Simulation summary

| Crystal | Case | Method | Remark | Dissociation energy for release of a free Cl atom, EF = E_VBM of a-InGaZnO4 [eV] | Chlorine binding energy (positive when bound, relative to the free atom) for a midgap Fermi level in amorphous InGaZnO4 [eV] | Binding energy of Cl relative to a free Cl atom (positive if bound), Fermi level at the CBM of amorphous InGaZnO4 [eV] |
|---|---|---|---|---|---|---|
| O vacancy with added Cl near the amorphous SiO2/amorphous InGaZnO4 interface (model 2) | within non-crystalline InGaZnO4, 0.5 Å from interface no. 1 | HSE06 | one site in one model; includes a wider rearrangement of the stack; a lower structure may be missing; not checked against measurements | 1.20 | 2.51 | 3.82 |